Calculated properties

At the LDA level, orthorhombic antipolar ZrO2 (space group No. 61, Pbca) containing samarium on 6.25% of its cation sites and charge-balancing oxygen vacancies on 1.56% of its O sites (cell and ions relaxed to zero stress, single Zr30Sm2O63 SQS cell) (remark: not checked against measurements) shows a shortest pseudocubic lattice parameter of 5.009 Å, an intermediate-length cell edge in the pseudocubic setting of 5.065 Å and a pseudocubic long-axis length of 5.227 Å.
At the r2SCAN level, Li(C) in 4H-SiC (4H, Li_C(k), q = +3, Li atom relaxed off-site, akin to an Li_i–vacancy complex) shows an on-site force constant of Li along the softest direction of 7.6 eV/Å², an on-site force constant of Li along the intermediate principal axis of 12.6 eV/Å² and an on-site force constant of Li along the stiffest direction of 12.8 eV/Å².
According to ωB97M-V//PBE0-D3(BJ), gaseous WF2 (remark: spin-orbit coupling is treated only roughly; a ground state's spin is unsure) has a multiplicity (2S + 1) of the ground state of 3.
According to r2SCAN, Sr-substituted wurtzite ZnO (8.33% cation-site substitution) (stress-free, single Zn44Sr4O48 special quasirandom structure, lowest-barrier path found without constraints for polarization reversal in 48 formula units) (remark: not checked against measurements) has a ΔEsw (switching barrier) of 49.3 meV per formula unit.
According to LAK on r²SCAN geometries, an O atom (bonded to 3 In and 1 Zn at 1.93 to 2.34 Å) in amorphous In-Ga-Zn oxide (In:Ga:Zn = 2:1:2) (defect-free, quenched sample 4) (remark: such values missed their lab check; a learned potential made the glass) has a ¹⁷O C_Q of -1.32 MHz.
At the r2SCAN level, Te solute at the Σ5(310)[001] STGB in fcc Ag (area per solute atom of 1.07 nm²) (remark: only its sign was checked against measurements) shows a Rice-Wang change in cleavage work per impurity atom (negative when embrittling), impurity at its minimum-energy site on either cleaved surface of -1.19 eV and a solute-induced change in work of separation, with the solute at its most stable site on either fracture surface of -0.18 J/m^2.
According to PBE0-D3(BJ)//ωB97X-D3(BJ), ion-pair production in the gas phase (e + RuCl2(CO) → RuCl(CO)⁺ + Cl⁻ + e) (remark: not checked against measurements) has a thermochemical threshold at 0 K of 8.46 eV.
At the LC-ωPBE-D3(BJ)/SMD//B3LYP-D4 level, the aqueous cleavage of the Si-N bond of Si(OH)3-N(SiH3)2 (a cluster model of silicon nitride) by H2F3⁻ (3 further explicit waters, etchant at 1 mol/L, associative path) (remark: this method missed its lab check; ωB97M-V's Si-N barriers are far below those from measured etch rates) shows a Gibbs free energy of activation ΔG‡ at 25 °C for the greatest climb from the reactants or any previously reached minimum of 59.3 kJ mol⁻¹ and a log10 of the reaction rate per bond in 1/s from the Eyring equation at 25 °C with 1 M etchant of 2.4.